First-principles data

Within DFT (PBEsol), trigonal ScPd2Mg2 (P-3m1, #164) (using the ScPd2In2 cell parameters) is found to have an average DOS within approximately ±0.2 eV of the Fermi level of 0.567 states/eV per atom, a direction-averaged Drude plasma frequency of 4.995 eV, a free-carrier plasma energy in the ab plane of 4.948 eV, a bare c-axis plasma frequency ωp,c of 5.085 eV, a product of resistivity and electron mean free path, averaged over directions of 11.96 10⁻¹⁶ Ω m² and a ρ0λ within the basal plane of 12.80 10⁻¹⁶ Ω m².
orthorhombic Ag4BrCl3 (Amm2, #38) was studied in M05-2X, where its calculated direct band gap equals 5.241 eV.
AlPS4 (I-4) was studied in hybrid DFT (HSE06), where its calculated energy band gap equals 3.55 eV.
BaSO3 (P21/m) (on the lattice of BaSeO3) was studied in HSE06+BSE, where its electron–hole binding energy of the lowest direct excitonic state equals 1.388 eV, its excitation energy of the lowest-lying bright excitonic state equals 4.548 eV and its n at 589 nm including e–h interaction equals 1.811.
Within HISS, Zr2AgAuZn2 (P-6m2) (at 7.5 GPa) is found to have an average DOS within approximately ±0.2 eV of the Fermi level of 0.488 states/eV per atom.
Within r2SCAN+D3(BJ), tetragonal Al5PAs4 (I-4m2, #119) is found to have a heat of formation of -0.63 eV per atom.
Within DFT (PBEsol), Heusler Co2MnSb (Fm-3m, #225) (at a pressure of 6 GPa) is found to have a lowest zone-centre optic mode frequency (negative when imaginary) of 211.6 1/cm.
tetragonal sodium gallate (I-42d, #122) (biaxially strained by -1% in the (100) plane) was studied in hybrid DFT (HSE06), where its calculated energy band gap equals 4.54 eV.
Within DFT (PBEsol), orthorhombic W2RuAl (Cmmm, #65) (remark: without LO-TO splitting) is found to have a highest phonon wavenumber at q = 0 (without LO–TO splitting) of 351 1/cm.
monoclinic Cu3AlGa2O6 (C2/m, #12) was studied in hybrid DFT (HSE06), where its volume per atom equals 10.6 A^3/atom.
tetragonal YScZn6 (P4/mmm, #123) was studied in hybrid DFT (HSE06), where its bulk modulus B0 equals 75 GPa.
monoclinic InAl7N5As3 (Pm, #6) was studied in DFT (PBEsol), where its volume per atom equals 14.9 A^3/atom.